| crystal | space group | system | method | remark | result |
|---|---|---|---|---|---|
| HfWCSi | R3m | - | MACE-MPA-0 (machine-learned potential) | - | volume 14.0 A^3/atom |
| ScVZn2 | P4/mmm | - | PBEsol | - | ΔE$_{f}$ -0.07 eV per atom |
| KLiAgI3 | Pmm2 | - | HSE06@PBE | - | calculated direct band gap 3.667 eV |
| tin selenide (SnSe$_{2}$) | - | nanosheet, -1.2% biaxial strain in its plane | HSE06@PBE | - | ionisation energy 6.39 eV |
| tetragonal BaTiO$_{3}$ | - | +0.5% uniaxial strain along [001] | PBE | - | mean ε$_{trans}$ -0.105 % |
| strontium hafnium titanium oxide (Sr$_{2}$HfTiO$_{6}$) | P4/mbm | - | PBEsol+U | doubtful | orientationally averaged effective hole mass (harmonic average) 0.806 mₑ |
| magnesium zinc oxide (Mg$_{3}$ZnO$_{4}$) | Pm$\bar{3}$m | at 5 GPa | SevenNet-0 (machine-learned potential) | - | volume 9.5 A^3/atom |
| lutetium niobium oxide (LuNbO$_{4}$) | Cmmm | - | HSE06@PBE | - | calculated energy gap 4.26 eV |